Simulation summary

We ran RPBE ΔSCF on r2SCAN+rVV10 geometries on an N atom (bonded to 2 C and Hf) of intact adsorbed HfCp(NMe2)3 on clean NiSi(010) (Pnma setting, b the shortest axis) (coverage 0.44 per nm²) (remark: not checked against measurements; the thin slab distorts; the surface is metastable, as it has a lower form) and found that its core-level N 1s binding-energy shift (relative to N bonded to 2 C and Hf in gaseous HfCp(NMe2)3, a mean over 3 such atoms, after adding the adsorbate-free surface's work function) is -0.13 eV.

When a Ge monomer on Re(0001) is calculated with PBEsol (remark: not checked against measurements), the energy change on adsorbing an isolated atom on the surface (negative if bound) is -4.990 eV.

When a Hf atom (in a molecule with no bond to the surface; bonded to 4 N) of intact adsorbed Hf(NEtMe)4 on hydroxylated alpha-phase Al<sub>2</sub>O<sub>3</sub> (0001) with 15.3 × 10¹⁴ bridging OH groups per cm² (coverage 0.73 per nm²) is calculated with r2SCAN ΔSCF on r2SCAN+rVV10 geometries (remark: its lab check passed, but had no case like this; its calibration, in a metal, may not carry over; less sure for a transition metal in a compound), the E<sub>B</sub>(Hf 4f7/2) (adsorbate-free surface E<sub>vac</sub> = 0, calibrated to one experimental line) is 19.83 eV.

When a free-standing (101) film of 4 cation layers cut from polar orthorhombic (Pca21) Hf0.5Zr0.5O2 (polar axis c, Hf and Zr in alternate planes, bare) is calculated with r2SCAN+rVV10 (remark: not checked against measurements; includes the effect of the field from its faces' net charge; it may have no barrier to the lower form; only metastable), the energy relative to the most stable structure found for this film is 99 meV per cation.

We ran RPBE//rev-vdW-DF2 on the reaction Al(N(CH3)2)2(Me-amd)* → Al(N(CH3)2)2* + Me-amd* on Al/Cu-terminated θ-CuAl2(101) (Me-amd: N,N'-dimethylacetamidinate) (remark: the surface itself rearranges) and found that its barrier height from the adsorbed reactant to the transition state is 0.44 eV and its transition-state energy referenced to the vapor-phase reactant is 0.31 eV.

When Mg-doped 3C-SiC (F-43m, 7.6×10²⁰ cm⁻³, 1.56% of Si sites substituted) (periodic array of neutral dopants, at the undoped r2SCAN lattice, site symmetry -43m) is calculated with r²SCAN (remark: not checked against measurements), the ⟨d<sub>NN</sub>⟩ around Mg is 2.096 Å, the deviation of the magnesium position from the ideal site is 0.00 Å, the net magnetisation per impurity atom is 2 Bohr magnetons and the average first-nearest-neighbor (1NN) distance at the host site prior to substitution is 1.887 Å.

We ran HSE06 on a C atom (bonded to 4 Si at 1.87 to 1.89 Å; 4.9 Å from the defect's centre; 3.9 Å into the 4H-SiC from the interface at the Si face (0001) of 4H-SiC) at interstitial H (charge -1; 7.0 Å into the 4H-SiC from the interface at the C face (000-1) of 4H-SiC) in a stack of SiO<sub>2</sub> on the polar planes of SiC (4H polytype, model 3) (remark: one small model of the interface) and found that its q<sub>IAO</sub>(C) in the ground state is -1.07 e.

When C on O's site next to F on O's site in HfO2 (Pca21) (charge +2, spin 1/2, on the O site with 3 Hf at a mean 2.10 Å and the O site with 3 Hf at a mean 2.10 Å, about C1 symmetry, nucleus: Hf with 6 O at 2.04 to 2.26 Å and 1 C at 2.47 Å, 2.47 Å from the atom with the most spin) is calculated with PBEsol on HSE06 geometries (remark: the electron may be partly the host's own), the local spin population from Voronoi analysis is 0.068 electrons.

When the pre-reaction complex of the gas-phase ligand exchange HfH<sub>3</sub>I + AlH<sub>3</sub> → HfH<sub>4</sub> + AlH<sub>2</sub>I (singlet) is calculated with ωB97X-D3(BJ), the H-Al Mayer bond order (extra bond between the reactants) is 0.65 and the Hirshfeld charge of the first reactant fragment is -0.12 e.

We ran r²SCAN on an In atom (bonded to 5 O; 2.95 Å from the defect) at interstitial H (charge +1; as a hydroxyl; nearest metals Zn at 2.5 Å, In at 2.8 Å, In at 2.9 Å, In at 2.9 Å and In at 3.0 Å) in amorphous InGaZnO_x (In/Ga/Zn molar ratio 10/1/1) (remark: not checked against measurements; a learned potential made the glass; without the cell's charged background, about 0.2 eV higher per unit of positive charge; with the core hole its sign may differ) and found that its In 1s binding energy shift without final-state effects, relative to the In average in the defect-free film is -0.14 eV and its In 1s binding energy shift in the initial-state approximation, relative to the same atom without the defect is 0.16 eV.

When interstitial Re in amorphous Ta<sub>75</sub>Si<sub>25</sub> (relaxed from the largest voids, mean over sites) is calculated with PBEsol on r2SCAN geometries (remark: the same calculation in r2SCAN missed its lab check; a learned potential made the glass; some hops don't start from their lowest state; single hops understate the barrier to diffusion), the lowest barrier for a single hop is 0.97 eV and the dissolution energy at the saddle point of the lowest-barrier hop, relative to bulk Re is 2.06 eV.

We ran HSE06 (relaxed in HSE06) on substitutional F at the O site in a-InGaZnO with In:Ga:Zn = 2:1:1 (at an O site originally bonded to Ga at 1.79 Å, Zn at 1.93 Å, In at 2.08 Å) (remark: a learned potential made the glass; not checked against measurements; one site in one model) and found that its Fermi level, counted upwards from the conduction band minimum, at which the ion takes two electrons and parts into a neutral O vacancy and a distant ion (charge +1) is 0.66 eV.

We ran r2SCAN+rVV10 on a gain peak (mostly the symmetric Ge-H stretch of GeH3 bonded to Ge) in the infrared difference spectrum (after less before, reacting groups only, field normal to the surface, 20 cm-1 line width) of the step GeH4(g) → GeH3* + H* (at two bonded surface atoms (bare Ge and bare Ge)) on Si(110) surface with all other sites capped by H (1.3 nm² cell) (remark: not checked against measurements; the product may have lower forms) and found that its per-cell gain in infrared absorption intensity, given as that of one equally tall line is 42 km/mol.

When the H–F complex (H<sub>i</sub>–F<sub>i</sub>) in c-indium(III) oxide (net spin 1 μB at charge +1 and 0 μB at charge 0) is calculated with HSE06 (remark: from an extrapolated curve; such values missed their lab check), the lattice relaxation energy in charge state +1, starting from the relaxed structure of charge state 0 is 0.77 eV and the Huang–Rhys factor for lattice relaxation after the charge-state change 0 → +1, evaluated in charge state +1 is 28.

When the reaction Al-O + H2 → Al-H + H-O of one molecule with one Al-O bond in LaAlO<sub>3</sub> in non-crystalline form (at one 1.76 Å bond picked as typical, with the attacked Al bonded to 4 O, and the leaving O to 2 Al and 1 La at angles of 113° and 125° to the bond) is calculated with r2SCAN+rVV10 (remark: not checked against measurements; a learned potential made the glass; other bonds change too; the search is unsure in glasses with a metal), the ΔE(free molecule + empty glass → pre-reaction complex) is 0.95 eV.

When monolayer GaSe on a polar monolayer of CuBiP2Se6 (√3×√3 on 1×1 cells, rotated by 30°, the polar layer strained to fit, the polar layer's dipole away from GaSe, which lies on its side without the Cu) is calculated with r2SCAN+rVV10 (remark: not checked against measurements), the conduction band offset ΔE<sub>c</sub> (GaSe minus polar layer) is 0.715 eV and the conduction-band minimum (CBM) energy of GaSe, with the vacuum level below the polar layer set to zero is -3.178 eV.

When the Na–B complex (Na<sub>i</sub>–B<sub>Si</sub>) in quartz (silica) (P3<sub>2</sub>21) (charge -1, spin 1/2, about C1 symmetry, nucleus: O with 2 Si at 1.62 to 1.63 Å, 3.26 Å from the atom with the most spin) is calculated with HSE06 (remark: this charge is never the stable one), the isotropic hyperfine parameter a for ¹⁷O is -19.8 MHz, the anisotropic ¹⁷O hyperfine coupling constant b (A∥ = a + 2b) is -2.69 MHz, the e²qQ/h for ¹⁷O is -5.60 MHz, the η<sub>Q</sub> is 0.19, the local spin population from Voronoi analysis is 0.037 electrons and the s-orbital spin population in the atom's PAW sphere is 0.002 electrons.

When the surface reaction SiBr<sub>2</sub>CH<sub>3</sub>(ad) → CH<sub>3</sub>(ad) + SiBr<sub>2</sub>(ad) on Si-terminated MoSi<sub>2</sub>(10-11) (hexagonal phase) is calculated with harmonic transition-state theory on r2SCAN+rVV10//rev-vdW-DF2 (remark: the same calculation in rev-vdW-DF2 missed its lab check on barriers; only an estimate, as no saddle converged), the log10 of the forward rate constant in s⁻¹ at 200 °C is 5.8, the log10 of the forward rate constant in s⁻¹ at 300 °C is 6.9, the log10 of the forward rate constant in s⁻¹ at 400 °C is 7.7 and the log10 of the backward rate constant in site⁻¹ s⁻¹ at 300 °C and unit coverages is 2.4.

When a vacancy of Mg in MgO (Fm-3m) (net spin 2 μB at charge 0 and 1 μB at charge -1) is calculated with HSE06 (remark: from an extrapolated curve; such values missed their lab check), the lattice relaxation energy in charge state 0, starting from the relaxed structure of charge state -1 is 1.10 eV and the Huang–Rhys factor for lattice relaxation after the charge-state change -1 → 0, evaluated in charge state 0 is 18.

We ran G0W0@ωB97X-D3(BJ)//ωB97X-D3(BJ) on gaseous GaCl(OMe) (name: chloro(methoxo)gallium) (remark: not checked against measurements) and found that its binding energy of occupied level 13, counted from the highest, with levels of like energy grouped is 24.5 eV, its binding energy of occupied level 14, counted from the highest, with levels of like energy grouped is 24.8 eV, its binding energy of occupied level 15, counted from the highest, with levels of like energy grouped is 27.0 eV, its binding energy of occupied level 16, counted from the highest, with levels of like energy grouped is 27.1 eV and its binding energy of occupied level 17, counted from the highest, with levels of like energy grouped is 30.8 eV.

When Si-O bond breaking by aqueous HF/HCl etchant in the Si(CH<sub>3</sub>)<sub>2</sub>(OH)-OSiH<sub>3</sub> cluster model of low-k carbon-doped oxide (3 further explicit waters, etchant at 1 mol/L, its parts already together, associative path) is calculated with B3LYP-D4/C-PCM (remark: this method missed its lab check), the Gibbs free energy increase at 25 °C between the two points that define the ωB97M-V barrier is 69.7 kJ/mol.

When gaseous P(OMe) (name: methoxophosphorus) is calculated with binary-encounter-Bethe (BEB) theory on G0W0 levels//ωB97X-D3(BJ) (remark: not checked against measurements), the electron-impact ionization rate constant (Maxwellian EEDF, T<sub>e</sub> = 2 eV) is 3.8e-16 m³/s, the electron-impact ionization rate constant (Maxwellian EEDF, T<sub>e</sub> = 3 eV) is 2.4e-15 m³/s, the electron-impact ionization rate constant (Maxwellian EEDF, T<sub>e</sub> = 5 eV) is 1.3e-14 m³/s and the electron-impact ionization rate constant (Maxwellian EEDF, T<sub>e</sub> = 10 eV) is 6.2e-14 m³/s.

When a PKA on the As sublattice of aluminum arsenide (F-43m) (bonded to 4 Al, 144-atom cell at 0 K, kicked along [0.17 -1 0.01], 48° from pointing at a bonded neighbour, on a line that passes 1.6 Å from the Al atom 4.4 Å ahead) is calculated with r2SCAN molecular dynamics, the maximum kinetic energy of any atom other than the PKA at a recoil energy of 6.91 eV is 0.8 eV, the maximum kinetic energy of any atom other than the PKA at a recoil energy of 8.29 eV is 1.3 eV, the maximum kinetic energy of any atom other than the PKA at a recoil energy of 9.95 eV is 1.0 eV, the maximum kinetic energy of any atom other than the PKA at a recoil energy of 11.9 eV is 1.2 eV, the maximum kinetic energy of any atom other than the PKA at a recoil energy of 14.3 eV is 1.8 eV and the maximum kinetic energy of any atom other than the PKA at a recoil energy of 15.7 eV is 1.6 eV.

When the Ge–F complex (Ge<sub>Si</sub>–F<sub>C</sub>) in 4H-silicon carbide (4H polytype, charge +1, on the C site with 4 Si at 1.89 Å and the Si site with 4 C at 1.89 to 1.90 Å) is calculated with r²SCAN, the Bader charge of one Si atom 3.2 Å from the defect center is 2.78 e, the mean Bader charge on 2 Si atoms at 3.6 Å from the defect centre is 2.78 e, the C Bader charge averaged over 2 atoms of the type with the lower signed value among 2 types 3.6 Å from the defect center is -2.78 e, the net Bader charge of one carbon atom located 3.6 Å from the center of the defect, for the higher-valued of 2 kinds of site there is -2.70 e, the Bader charge of one Si atom 4.1 Å from the defect center is 2.78 e and the Bader charge of one Si atom 4.8 Å from the defect center is 2.75 e.